Computed values

We ran HSE06 hybrid DFT on the point defect $\mathrm{Pd_{i}}$ in ceria (CeO$_2$) and found that its closest palladium–oxygen distance, charge state +4 is 2.02 angstrom, its closest palladium–oxygen distance, charge state +2 is 2.04 angstrom, its closest palladium–oxygen distance, charge state +1 is 2.23 angstrom, its closest palladium–oxygen distance, charge state 0 is 2.39 angstrom and its closest palladium–oxygen distance, charge state -1 is 2.38 angstrom.

We ran r2SCAN meta-GGA on the point defect $\mathrm{Pd_{Pb}}$ in Pb$_2$ZrTiO$_6$ [#160] (3a site, CN = 9 (O), d$_{avg}$ = 2.77 Å) and found that its closest palladium–oxygen distance, charge state -2 is 2.08 angstrom and its palladium displacement from the lattice site in the -2 charge state is 1.43 angstrom.

When the point defect $\mathrm{Pd_{Al}}$ in rhombohedral LaAlO$_3$ [#167] is calculated with HSE06 hybrid DFT, the closest palladium–oxygen distance, charge state -3 is 2.06 angstrom and the palladium displacement from the lattice site in the -3 charge state is 1.00 angstrom.